DFT results

crystal	symmetry	system	theory	remark	result
CuLuTe2	R-3m	-	DFT-HSE06	-	calculated minimum direct band gap 2.160 eV; hole effective mass mh* harmonically averaged over directions 0.236 m_e
ZrMoSi	I4/mmm	-	WC	-	DOS near EF (about ±0.2 eV) 0.560 states/eV per atom
Ti2TaIr	P42/mmc	-	DFT-HSE06	doubtful: it includes the strain energy of another functional's geometry	energy per atom referenced to the Ama2 structure 3.48 meV/atom
LiIrSe2	P-3m1	at 4 GPa	DFT-PBEsol	-	arithmetic mean of the Voigt and Reuss shear moduli 50.08 GPa; Young's modulus (Voigt–Reuss–Hill average) 126.1 GPa; c11 202.0 GPa; c12 78.02 GPa; c13 51.80 GPa
Nb2Se3	P21/m	+3.6% biaxial strain in the (100) plane, other dimensions held	DFT-PBEsol	-	DOS near EF (about ±0.2 eV) 0.560 states/eV per atom; total energy per atom referenced to zero strain 27.87 meV/atom; mean in-plane stress σ∥ (positive = tensile) 5.994 GPa
KNiSO4	C2/m	-	PBE+U	-	E_f -1.55 eV atom⁻¹
Hf3Cr2In3	Immm	spins alternating (001) planes	DFT-PBEsol	-	average volume per atom 18.6 A^3/atom
Sc2GeS4	Fd-3m	-	DFT-PBEsol	-	effective mass of electrons 0.58 m_e
SbNO	I212121	-	HLE17	-	hole effective mass mh* harmonically averaged over directions 5.000 m_e
PbRuO3	Pnma	-	DFT (LDA)	-	magnetic moment 0.08 μB/atom
W2VS3Se3	Cm	-	rev-vdW-DF2	-	average volume per atom 19.0 A^3/atom
RbSbV2O6	I-42m	at 3 GPa	DFT-r2SCAN	-	magnetic moment 0.20 μB/atom